First-principles data

Formula; Symmetry; Theory; Calculated Eg [eV]
RbKScF5; Pmmm; DFT-r2SCAN; 7.21